First-principles data

Q: What does r2SCAN meta-GGA give for ScAgSn(111) surface (space group F4̄3m)?
A: The specific surface energy is 1.34 J/m².

Task: estimate the r2SCAN+rVV10 result for SbBr₄(211) surface (space group P4̄3m).
Answer: specific surface energy 0.08 J/m²

Task: estimate the r2SCAN+rVV10 result for Cs₃AlBi₂(001) surface (space group C2/m).
Answer: specific surface energy 0.21 J/m²

Task: estimate the r2SCAN meta-GGA result for NiCd(100) surface (space group P4/mmm) (no spin).
Answer: specific surface energy 1.36 J/m²

Task: estimate the r2SCAN meta-GGA result for MgPtTeO₆(112̄1) surface (space group P321) (remark: may be polar).
Answer: specific surface energy 1.56 J/m²

Q: What does r2SCAN meta-GGA give for Dy₅Ga₂Sn₉(001) surface (space group Immm)?
A: The specific surface energy is 0.82 J/m².

Q: What does r2SCAN meta-GGA give for the (011) surface of CdZn2Ge3As2P4 (space group Fdd2)?
A: The specific surface energy is 0.80 J/m².

Task: estimate the r2SCAN meta-GGA result for the (112) surface of CuGaGe2P4 (space group I-42m) (remark: may be polar).
Answer: specific surface energy 1.02 J/m²

Q: What does r2SCAN meta-GGA give for Zr₃Zn₃N(110) surface (space group Fd3̄m)?
A: The specific surface energy is 1.93 J/m².

Task: estimate the r2SCAN meta-GGA result for RbAsOF₂(100) surface (space group P2₁2₁2₁).
Answer: specific surface energy 0.19 J/m²

Task: estimate the r2SCAN meta-GGA result for Y₂IrAlH₁₂(112̄3) surface (space group R3m).
Answer: specific surface energy 0.70 J/m²

Q: What does r2SCAN meta-GGA give for Ti₃Mo(102) surface (space group Immm)?
A: The specific surface energy is 2.20 J/m².

Q: What does r2SCAN meta-GGA give for Pd₅Al₃(031) surface (space group Pbam)?
A: The specific surface energy is 1.64 J/m².

Q: What does r2SCAN+rVV10 give for the (012) surface of (NO)(BF4) (space group P212121)?
A: The specific surface energy is 0.30 J/m².

Q: What does r2SCAN meta-GGA give for Cs₂KFeF₆(111) surface (space group Fm3̄m)?
A: The specific surface energy is 0.38 J/m².

Q: What does r2SCAN+rVV10 give for Ag₃SnGe₃SiP₆(021) surface (space group Fmm2) (remark: may be polar)?
A: The specific surface energy is 1.07 J/m².